Relaxed structures from a DFT study of the reaction Mo((CH3)3CN)2(N(CH3)2)2* → Mo((CH3)3CN)(N(CH3)2)2* + (CH3)3CN* on Mo(321) precovered with 5.4 CH3 per nm²

They can include metastable forms and reference structures, such as a clean host or a free molecule. Learned potentials proposed many of the starting structures, and made any amorphous part.

A slab (C9H27Mo99), relaxed in rev-vdW-DF2 with the first 45 atoms held:
135
Lattice="13.6343 0 0 -5.9991 12.2436 0 0 0 27.5" pbc="T T F"
Mo 0 0 6
Mo 2.363 1.36 6
Mo 4.727 2.721 6
Mo 7.09 4.081 6
Mo 9.453 5.442 6
Mo -1.818 6.802 6
Mo 0.545 8.162 6
Mo 2.909 9.523 6
Mo 5.272 10.883 6
Mo 9.271 0.291 6.841
Mo 11.635 1.652 6.841
Mo 0.364 3.012 6.841
Mo 2.727 4.373 6.841
Mo 5.09 5.733 6.841
Mo 7.453 7.093 6.841
Mo -3.818 8.454 6.841
Mo -1.454 9.814 6.841
Mo 0.909 11.175 6.841
Mo 4.908 0.583 7.683
Mo 7.272 1.943 7.683
Mo 9.635 3.304 7.683
Mo -1.636 4.664 7.683
Mo 0.727 6.025 7.683
Mo 3.09 7.385 7.683
Mo 5.454 8.745 7.683
Mo 7.817 10.106 7.683
Mo -3.454 11.466 7.683
Mo 0.545 0.875 8.525
Mo 2.909 2.235 8.525
Mo 5.272 3.595 8.525
Mo 7.635 4.956 8.525
Mo 9.998 6.316 8.525
Mo -1.272 7.677 8.525
Mo 1.091 9.037 8.525
Mo 3.454 10.397 8.525
Mo 5.817 11.758 8.525
Mo 9.817 1.166 9.366
Mo 12.18 2.526 9.366
Mo 0.909 3.887 9.366
Mo 3.272 5.247 9.366
Mo 5.636 6.608 9.366
Mo 7.999 7.968 9.366
Mo -3.272 9.328 9.366
Mo -0.909 10.689 9.366
Mo 1.454 12.049 9.366
Mo 3.088 0.121 10.203
Mo 5.462 1.476 10.213
Mo 7.824 2.845 10.223
Mo 10.175 4.199 10.233
Mo -1.082 5.556 10.224
Mo 1.263 6.911 10.237
Mo 3.645 8.268 10.217
Mo 5.983 9.63 10.226
Mo -5.273 10.993 10.202
Mo 3.483 3.148 11.05
Mo 12.375 0.412 11.065
Mo 1.109 1.777 11.056
Mo 5.853 4.494 11.062
Mo 8.201 5.869 11.068
Mo -3.057 7.223 11.085
Mo -0.701 8.578 11.071
Mo 1.67 9.94 11.075
Mo 4.013 11.284 11.077
Mo 8.032 0.707 11.911
Mo 10.373 2.052 11.872
Mo -0.911 3.413 11.898
Mo 1.444 4.762 11.889
Mo 3.803 6.145 11.883
Mo 6.177 7.486 11.896
Mo 8.546 8.878 11.885
Mo -2.699 10.231 11.894
Mo -0.359 11.607 11.878
Mo 6.01 2.342 12.741
Mo 10.774 5.047 12.732
Mo 1.874 7.747 12.74
Mo 6.583 10.478 12.728
Mo -4.719 11.844 12.749
Mo 3.646 0.984 12.751
Mo 8.415 3.705 12.825
Mo -0.512 6.383 12.862
Mo 4.222 9.101 12.864
Mo 1.612 2.613 13.427
Mo 3.953 3.994 13.448
Mo 12.895 1.254 13.488
Mo 6.295 5.369 13.458
Mo 8.698 6.696 13.508
Mo -2.635 8.103 13.505
Mo -0.179 9.383 13.5
Mo 2.067 10.813 13.499
Mo 4.55 12.099 13.57
Mo 6.136 0.172 14.227
Mo 8.523 1.494 14.225
Mo -2.187 11.088 14.213
Mo 10.946 2.759 14.301
Mo -4.552 9.73 14.26
Mo -0.38 4.198 14.36
Mo 2.03 5.512 14.371
Mo 4.371 6.925 14.378
Mo 6.763 8.304 14.364
C 7.951 4.959 14.943
H 8.485 3.964 15.048
C -0.963 7.711 14.985
H 4.224 9.36 15.008
C 3.698 10.367 14.979
H -0.452 6.72 15.118
H 8.655 5.691 15.442
C 11.987 0.854 15.541
H -0.27 8.451 15.482
H 2.692 10.177 15.462
H 7.065 4.87 15.614
H -1.872 7.67 15.637
H 4.241 10.966 15.73
H 13.077 0.817 15.786
H 5.587 12.127 15.876
C -1.962 4.189 16.041
H 1.664 7.05 16.036
H 10.563 3.957 16.059
C 2.772 6.933 16.072
C 7.676 9.639 16.061
H 8.264 10.602 16.088
H 11.546 1.607 16.233
C 1.082 4.404 16.177
H -1.958 5.285 16.169
C 5.808 7.299 16.211
H 3.112 7.981 16.173
H 0.667 3.376 16.287
H 5.29 6.317 16.346
H 6.644 9.988 16.252
H 2.167 4.239 16.36
H 6.857 7.058 16.47
H 8.01 9.043 16.925
H -1.556 3.724 16.954
H 0.68 5.023 16.996
H 3.022 6.406 17.006
H 5.412 7.98 16.982
